Compound  Symmetry  Case  Functional  Remark  Result
Ba2LaRuO6  P-1  Lu substituting for Ba, 25% Lu  WC  not the ground state  total magnetization of the cell 5 Bohr magnetons; maximum site-projected spin moment 1.708 Bohr magnetons
CrN5Nb4(110)  No. 87  9.7-Å-thick slab  DFT-HSE06  -  computed electronic band gap 0.0 eV